[r2SCAN] tetragonal CaNi3Zn8 (101) (space group I4_1/amd), slab: large: adsorption energy of C by r2SCAN = 2.53 eV, adsorption energy of O by r2SCAN = -1.16 eV, adsorption energy of C less that of O by r2SCAN = 3.70 eV
[r2SCAN] trigonal Co3PtCu2 (0001) (space group P-3m1): adsorption energy of C by r2SCAN = 3.68 eV, adsorption energy of CH3 by r2SCAN = 0.65 eV, adsorption energy of C less that of CH3 by r2SCAN = 3.03 eV
[r2SCAN] monoclinic Pt2SnTe3 (001) (space group C2/m), slab: large: adsorption energy of C by r2SCAN = 4.28 eV, adsorption energy of CH3 by r2SCAN = 0.39 eV, adsorption energy of C less that of CH3 by r2SCAN = 3.89 eV
[r2SCAN] hexagonal HfPt11B3 (0001) (space group P-6m2), slab: large: adsorption energy of C by r2SCAN = 2.07 eV, adsorption energy of O by r2SCAN = -0.57 eV, adsorption energy of C less that of O by r2SCAN = 2.64 eV
[r2SCAN] trigonal Co8Ga7Ge5 (space group P3m1) (remark: +2.44 eV on another face): adsorption energy of C by r2SCAN = 3.29 eV
[r2SCAN] triclinic TaMo5HTe8 (001) (space group P-1), slab: large: adsorption energy of C by r2SCAN = 3.48 eV
[r2SCAN] trigonal Ni6Cu3Ga2Si (0001) (space group P-3m1), slab: large: adsorption energy of C by r2SCAN = 4.64 eV, adsorption energy of CH3 by r2SCAN = 0.54 eV, adsorption energy of C less that of CH3 by r2SCAN = 4.10 eV
[r2SCAN] trigonal Co18Au20Ge3 (0001) (space group P-3), slab: large: adsorption energy of C by r2SCAN = 4.08 eV, adsorption energy of CH3 by r2SCAN = 0.77 eV, adsorption energy of C less that of CH3 by r2SCAN = 3.30 eV